Q: What does TM give for ScPd14Zn (space group P4/mmm) (remark: doubtful: it includes the strain energy of another functional's geometry)?
A: The E_form is -0.29 eV per atom.